Calculated properties

Formula, Symmetry, System, Functional, Remark, Magnetization M [μ_B/atom], measured
Heusler TiCo2Al, -, "biaxial ε∥ = +3.6%, (001) plane", BLYP, -, 0.25, unstrained TiCo2Al (Fm-3m): saturation moment per atom 0.177 μB (at 4.2 or 5 K)
orthorhombic Fe5Pt, Cmmm, -, HSE, -, 2.62, -
orthorhombic Fe5Co, Cmmm, -, v2-sregTM, -, 2.39, -
cubic NbTiMn4, F-43m, -, LDA, -, 0.00, -
NbMoSeTe3, P3m1, +1.5% biaxial strain in the (0001) plane, optB86b-vdW, "doubtful: a missing or small moment may come from starting with too little spin, or none", 0.01, -
CsCoS2, Immm, -1.2% uniaxial strain along [001], r²SCAN, -, 0.95, -
tetragonal copper(I) fluoride, I4/mmm, -, rVV10, -, 0.05, -
cubic Pt6AuMn, Fm-3m, -, GGA-PBEsol, not the ground state, 0.61, -
CoAlGe, P4/nmm, "+2% biaxial strain in the (110) plane, other dimensions held", LDA, -, 0.14, -
rhombohedral Zr2VAl3, R-3m, "+2.4% strain along [0001], no Poisson relaxation", HSE, -, 0.30, -
ZnVO3, Cmcm, -, GGA-PBEsol, -, 0.20, -
Nb3VAu4, I4/mmm, -, PBEsol+SOC, -, 0.12, -
rhombohedral ZrTaFeAl3, R3m, -, rMS-RPBEl, -, 0.36, -
monoclinic Fe2CoNi3, P2/m, in the Fe2CoPt3 lattice, LDA, -, 1.58, -
cubic Ca2ZrFeO6, Fm-3m, in the Ba2ZrFeO6 lattice, LDA+U, -, 0.40, -
monoclinic Ni4Ag, C2/m, -, HSEsol, -, 0.68, -